Calculated properties

| Compound | Space group | Case | Method | Remark | Result |
|---|---|---|---|---|---|
| La3YO6 | P3m1 | +1% biaxial strain in the (0001) plane | GGA-PBEsol | - | electron band mass 1.19 m0 |
| magnesium selenate (MgSeO4) | #63 | - | HSE06 | - | calculated smallest valence-to-conduction band gap at the same k-point 5.275 eV |
| ordered Hf0.25Ti0.75O2 | #3 | (001)-plane biaxial strain: +2% | GGA-PBE | - | directionally averaged hole effective mass (harmonic mean) 1.865 m0 |
| ZrSiC2 | #186 | - | GGA-PBEsol | - | directionally averaged hole effective mass (harmonic mean) 0.201 m0 |
| GeSi2O6 | #5 | (001)-plane biaxial strain: +3% | GGA-PBEsol | - | strain energy per atom 4.654 meV/atom; average in-plane stress (tensile positive) 2.054 GPa |
| MoSn2S3Se3 | #156 | pressurized to 0.5 GPa | r²SCAN | doubtful | D(E) averaged from about 0.2 eV below to about 0.2 eV above EF 0.178 states/eV per atom |
| InGa5N6 | Cm | - | GGA-PBE | - | electron band mass 0.14 m0 |
| In2GaAlP4 | I-4 | -2% biaxial strain in the (100) plane | GGA-PBEsol | - | electron band mass 0.29 m0 |
| ordered W0.5Mo0.5O3 | #103 | (001)-plane biaxial strain: -1% | GGA-PBE | - | average volume per atom 13.7 Å^3/atom |
| orthorhombic barium chloride | - | - | LDA | - | calculated band-gap energy 4.78 eV |
| LiInPCl | #160 | pressurized to 2 GPa | PBE+D3(BJ) | - | lowest zone-center optical phonon frequency (negative if imaginary) 34.52 cm-1 |
| ordered Sc0.25In0.75N | #221 | - | GGA-PBE | without LO-TO splitting | highest Γ-point phonon frequency 471 cm-1 |